Calculated properties

Compound  Symmetry  Case  Theory  Remark  Result
Pb5Mg2S4Se3  R3m  -  HSE06  -  calculated bandgap 0.81 eV
WP2  Cmc21  -2% biaxial strain in the (001) plane  WC  -  density of states within about 0.2 eV of the Fermi energy 0.164 states/eV per atom
In2Al2N3Sb  Pm  +3% biaxial strain in the (100) plane  r2SCAN-L  -  density of states within about 0.2 eV of the Fermi energy 0.121 states/eV per atom; E(ε) − E(0) 17.54 meV atom⁻¹; ⟨σ∥⟩ (tension positive) 5.480 GPa
BiInK2Br6  R3  -  HSE06  -  mean atomic volume 40.0 Å³/atom
MoHfS3Te  P3m1  cell parameters taken from TiMoS3Te  HSE06  -  density of states within about 0.2 eV of the Fermi energy 0.210 states/eV per atom
TaB  Cmcm  shear strain of +4.5% between the [100] and [010] directions  HSE03  -  density of states within about 0.2 eV of the Fermi energy 0.190 states/eV per atom; average band velocity magnitude at EF 7.110 10⁵ m/s; E(ε) − E(0) 18.02 meV atom⁻¹; shear stress σs 11.51 GPa
Al2TiMg5  C222  -  r2SCAN  -  net spin moment 0.25 μB/atom
Au2Ni3Sn2  R-3m  -  vdW-DF3-opt2  -  mean atomic volume 15.8 Å³/atom
Cd3ZnTe4  P3m1  -  PBEsol+U  -  calculated minimum direct band gap 0.620 eV
In3Rh2  P-3m1  -  SCAN  doubtful: it includes the strain energy of another functional's geometry  ΔEf -0.46 eV/atom
MnRh2Sb  Fm-3m  on the lattice of MnCo2Sb  TM  -  net spin moment 1.15 μB/atom
GaAgCl3Br  P1  uniaxial [100] strain of +2%  r2SCAN  -  mean atomic volume 30.2 Å³/atom
C5Sn3  R3m  -  N12  -  mean atomic volume 13.5 Å³/atom
Ti2Ge3C5  P3m1  -  HSE06  -  calculated bandgap 1.65 eV
Pt7Ni2  P-31m  +1.6% biaxial strain in the (11-20) plane  PBEsol  -  calculated bandgap 0.00 eV
Cr2Co  Fd-3m  -  HSE06  -  calculated bandgap 0.00 eV
KRbPo  I-4m2  -  r2SCAN  -  mean atomic volume 52.3 Å³/atom
Br2ICl  C2/m  -1.5% (001) biaxial strain  HSE06+D3  without LO-TO splitting  highest-frequency Γ mode without LO–TO splitting 278 1/cm
Ta2NbN3  Cm  -  r2SCAN  -  a 7.693 Å; b lattice parameter 2.941 Å; c 5.854 Å; crystallographic density Dx 12.73 g/cm^3; average nearest-neighbour interatomic distance 2.219 Å; interaxial angle β in the conventional cell 102.0 degrees
Cd3Mg2O5  I4/mmm  cell parameters taken from Mg2Zn3O5  SCAN  -  calculated minimum direct band gap 3.260 eV
CuRbSe  P-6m2  -  PBEsol  -  B0 39 GPa
Ti5TaC3N3  P4mm  -  r2SCAN  -  mean atomic volume 10.0 Å³/atom
BiPb2Sr  P4/mmm  +1.6% equibiaxial strain in (110), other strain components zero  r2SCAN  -  average band velocity magnitude at EF 6.350 10⁵ m/s; E(ε) − E(0) 4.622 meV atom⁻¹; ⟨σ∥⟩ (tension positive) 1.383 GPa
PdPt2Y  Cmmm  -  BEEF-vdW  -  density of states within about 0.4 eV of the Fermi energy 0.691 states/eV per atom